DFT results

formula & symmetry & case & theory & remark & result \\
\hline
Si(100)-(2×1) with coadsorbed NH$_{2}$ and H (one pair per dimer, all NH$_{2}$ along one edge of the dimer row) & - & band of the Si-N stretch of NH bonded to Mo and Si (mixed with the Mo-N stretch of NH bonded to Mo and Si; motion of the slab's own bonds; one mode per cell) at the reacting site after the step N-H* + MoO2Cl2 → N-MoO2Cl* + HCl, 1.2 nm² surface cell & rev-vdW-DF2 & the product may have lower forms & harmonic wavenumber 574 cm⁻¹ \\
SiO$_{2}$(101) (α-cristobalite, 4.9 single silanols/nm²) & - & band of the wag of SiH2 bonded to I and O (mixed with the bend of OH bonded to Si; one mode per cell) at the reacting site before the step O-SiH2I* + H2O → O-SiH2(OH)* + HI (earlier: SiH2I2 binds at O-H and loses I as HI), 1.6 nm² surface cell & r2SCAN+rVV10 & such values missed their lab check in r2SCAN+rVV10 & harmonic wavenumber 867 cm⁻¹ \\
β-Si$_{3}$N$_{4}$(0001) covered with NH$_{2}$ (6.0 nm⁻²) and NH (6.0 nm⁻²) & - & band of the symmetric N-H stretch of hydrogen-bonded NH2 bonded to Si (one mode per cell) at the reacting site after the step N-H* + MoCl5 → N-MoCl4* + HCl, 1.5 nm² surface cell & DFT (PBEsol) & such values missed their lab check in r2SCAN+rVV10; the product may have lower forms & harmonic wavenumber 3314 cm⁻¹ \\
4H-CSi & - & C self-interstitial complexed with B substituting for C (C$_\text{i}$–B$_\text{C}$), 4H polytype, charge -1, Cs symmetry, local vibrational mode: the 3rd highest of 3 found about its light atoms, in a phonon gap & HSE06 at r2SCAN's lattice & its lab check passed, but had no case like this & harmonic wavenumber 655 cm⁻¹ \\
gaseous TeO2Cl⁺ & - & singlet, rearranged, cation of: chlorodioxotellurium & ωB97X-D3(BJ) & - & mode 1 harmonic frequency (6 modes sorted low to high) 101 cm⁻¹; mode 2 harmonic frequency (6 modes sorted low to high) 129 cm⁻¹; mode 3 harmonic frequency (6 modes sorted low to high) 251 cm⁻¹; mode 4 harmonic frequency (6 modes sorted low to high) 629 cm⁻¹; mode 5 harmonic frequency (6 modes sorted low to high) 846 cm⁻¹; mode 6 harmonic frequency (6 modes sorted low to high) 1015 cm⁻¹ \\
clean Ru(0001) & - & band of the rock of CH3 bonded to C (2 modes per cell) at the reacting site before the step Et* + H* → C2H6 (earlier: C2H6 dissociates at a bond to H), 1.0 nm² surface cell & r2SCAN+rVV10 & such values missed their lab check in r2SCAN+rVV10 & intensity-weighted band centre (harmonic) 1000 cm⁻¹; harmonic wavenumber after deuteration (H → D) 761 cm⁻¹ \\
Ge(100)-(2×1) with coadsorbed OH and H (one pair per dimer, all OH along one edge of the dimer row) & - & gain peak (mostly the Ge-H stretch of GeH bonded to three Ge) in the infrared difference spectrum (after less before, reacting groups only, field normal to the surface, 20 cm-1 line width) of the step O-H* + Hf(NMe2)4 → O-Hf(NMe2)3* + HNMe2, 1.3 nm² surface cell & r2SCAN+rVV10 & the product may have lower forms & harmonic wavenumber 2091 cm⁻¹ \\
gaseous WH2 & - & name: tungsten dihydride & ωB97X-D3(BJ) & - & mode 1 harmonic frequency (3 modes sorted low to high) 660 cm⁻¹; mode 2 harmonic frequency (3 modes sorted low to high) 1934 cm⁻¹; mode 3 harmonic frequency (3 modes sorted low to high) 1951 cm⁻¹ \\
wurtzite AlN & P63mc & O on N's site next to interstitial H, charge 0, Cs symmetry, local vibrational mode: the 3rd highest of 3 & DFT (r2SCAN) & - & harmonic wavenumber 1292 cm⁻¹; harmonic frequency with the defect's H replaced by D 955 cm⁻¹ \\
gaseous SnH2I⁻ & - & singlet, anion of: dihydridoiodotin & ωB97X-D3(BJ) & - & mode 1 harmonic frequency (6 modes sorted low to high) 158 cm⁻¹; mode 2 harmonic frequency (6 modes sorted low to high) 497 cm⁻¹; mode 3 harmonic frequency (6 modes sorted low to high) 530 cm⁻¹; mode 4 harmonic frequency (6 modes sorted low to high) 784 cm⁻¹; mode 5 harmonic frequency (6 modes sorted low to high) 1646 cm⁻¹; mode 6 harmonic frequency (6 modes sorted low to high) 1649 cm⁻¹ \\
monoclinic HfO$_{2}$ & - & Ta substituting for Hf complexed with Si substituting for Hf (TaHf–SiHf), charge +1, C1 symmetry, local vibrational mode: the highest of 2, mainly a stretch of O-Si & PBEsol at r2SCAN's lattice & its lab check passed, but had no case like this & harmonic wavenumber 914 cm⁻¹ \\
amorphous Al$_{2}$O$_{3}$ with a surface OH density of 7.2 nm⁻² & - & band of the bend of OH bonded to two Al (the highest in wavenumber of 6 such; one mode per cell), 1.1 nm² surface cell & DFT (PBEsol) & such values missed their lab check in r2SCAN+rVV10; one small patch, and a learned potential made the glass & harmonic wavenumber 1076 cm⁻¹ \\